amorphous GaZnO_x (Ga/Zn = 2/1), O atom (neighbours Ga at 1.81 Å (which has 4 O), Ga at 1.84 Å (4 O), Ga at 1.90 Å (5 O)), undefected host, quenched structure no. 1, broadening width 1 eV, energies corrected to reproduce the experimental peak in ZnO
functional: r2SCAN with a full core hole
remark: not checked against measurements; a learned potential made the glass
O K-edge absorption intensity at the top of peak 1 of 2 (as a cross section): 1.20 Mb
cross section at the 2nd of 2 maxima in the O K-edge NEXAFS: 1.12 Mb

underdense amorphous InGaZnO4 of density 4.75 g/cm³, O atom (neighbours In at 2.08 Å (which has 4 O), In at 2.09 Å (5 O), In at 2.13 Å (3 O); 2.43 Å from the defect) at an O vacancy (charge 0; the missing O was bonded to 2 In and 1 Ga; nearest metals In at 1.5 Å, Ga at 1.7 Å, Zn at 2.5 Å, In at 2.7 Å and Ga at 3.0 Å), spectrum broadened by 1 eV, photon energies calibrated using the experimental ZnO peak
functional: r2SCAN with a full core hole
remark: not checked against measurements; a learned potential made the glass; includes a lasting rearrangement of the glass
O K-edge absorption intensity at the top of peak 1 of 3 (as a cross section): 1.42 Mb
cross section at the 2nd of 3 maxima in the O K-edge NEXAFS: 0.59 Mb
O K-edge NEXAFS cross section at the 3rd of 3 maxima: 0.44 Mb